Sc<sub>3</sub>AlC (P6<sub>3</sub>/mmc, No. 194) by LDA => density of states within about 0.2 eV of the Fermi energy 0.295 states/eV per atom
NiInCu<sub>2</sub> (I-4m2, No. 119), at the lattice parameters of NiAgCu<sub>2</sub> by vdW-DF => density of states within about 0.2 eV of the Fermi energy 0.463 states/eV per atom, mean Fermi speed 6.951 10⁵ m/s, maximum local spin moment 0.000 μ_B
HgGa4P4Te (R3m), -1.2% biaxial strain in the (0001) plane by r2SCAN+rVV10 => density of states within about 0.2 eV of the Fermi energy 0.071 states/eV per atom, E(ε) − E(0) 3.312 meV/atom, direction-averaged in-plane stress σ<sub>ip</sub> (positive for tension) -1.944 GPa
CoNi<sub>3</sub>Cu<sub>2</sub>Sn<sub>2</sub> (Fmmm, No. 69) by WC => density of states within about 0.2 eV of the Fermi energy 0.455 states/eV per atom
Si4GeC3 (P-43m), +1.6% biaxial strain in the (001) plane, other dimensions held by PBEsol => density of states within about 0.2 eV of the Fermi energy 0.136 states/eV per atom, E(ε) − E(0) 7.373 meV/atom, direction-averaged in-plane stress σ<sub>ip</sub> (positive for tension) 5.694 GPa
Mg<sub>3</sub>Ir<sub>2</sub>PdIn<sub>3</sub> (P-62m, No. 189) by r2SCAN => density of states within about 0.2 eV of the Fermi energy 0.394 states/eV per atom
SrMg<sub>4</sub>Ge<sub>3</sub> (P4/mmm, No. 123) by vdW-DF-C09 => density of states within about 0.2 eV of the Fermi energy 0.157 states/eV per atom
ordered Mn<sub>2</sub>Ga<sub>0.5</sub>Al<sub>0.5</sub> (Cmmm, No. 65), (001) in-plane biaxial strain of -3.6%, no out-of-plane cell relaxation by r2SCAN => density of states within about 0.2 eV of the Fermi energy 0.895 states/eV per atom, E(ε) − E(0) 55.64 meV/atom, direction-averaged in-plane stress σ<sub>ip</sub> (positive for tension) -24.26 GPa
Pt<sub>8</sub>Ag (I4/mmm, No. 139), at the lattice parameters of Pt<sub>8</sub>Cu by r2SCAN+D3(BJ)-ATM+SOC => density of states within about 0.2 eV of the Fermi energy 1.205 states/eV per atom
BaAgIn<sub>2</sub> (R3m, No. 160) by PBEsol => density of states within about 0.2 eV of the Fermi energy 0.504 states/eV per atom, mean Fermi speed 5.617 10⁵ m/s, G<sub>H</sub> 17.89 GPa, VRH Young's modulus 46.78 GPa, single-crystal elastic constant C11 76.41 GPa, single-crystal elastic constant C12 38.41 GPa
IrNiSn4 (P4/mmm) by HSE06 => density of states within about 0.2 eV of the Fermi energy 0.270 states/eV per atom
ordered Sb<sub>2</sub>Se<sub>0.5</sub>Te<sub>2.5</sub> (C2/m, No. 12) by r2SCAN+SOC => density of states within about 0.2 eV of the Fermi energy 0.222 states/eV per atom